First-principles data

Sn5Ge4Si3 [P3m1] by PET-MAD-S 1.6 (machine-learned potential) => G_Hill 28.34 GPa, modulus of elasticity (Hill average) 72.70 GPa, elastic modulus C11 93.68 GPa, elastic modulus C12 37.07 GPa, elastic modulus C13 30.66 GPa, elastic modulus C33 118.9 GPa
cubic CuTeF₆ [Fm-3m, No. 225] by SevenNet-0 (machine-learned potential) => G_Hill 20.76 GPa, modulus of elasticity (Hill average) 56.83 GPa, elastic modulus C11 135.9 GPa, elastic modulus C12 40.39 GPa, elastic modulus C44 10.95 GPa, VRH Poisson's ratio 0.369
tetragonal NaRbK₂OI₂ [I4mm, No. 107] by DFT (PBEsol) => G_Hill 6.75 GPa, modulus of elasticity (Hill average) 17.61 GPa, elastic modulus C11 31.34 GPa, elastic modulus C12 6.02 GPa, elastic modulus C13 8.07 GPa
YTl2BiSe4 [P2/m] by DFT (PBEsol) => G_Hill 23.60 GPa, modulus of elasticity (Hill average) 60.06 GPa, highest zone-center phonon frequency of the computed cell 178.8 1/cm, VRH Poisson's ratio 0.272, speed of sound (longitudinal, polycrystalline) 3.178 km s⁻¹, aggregate shear-wave velocity V_S 1.777 km s⁻¹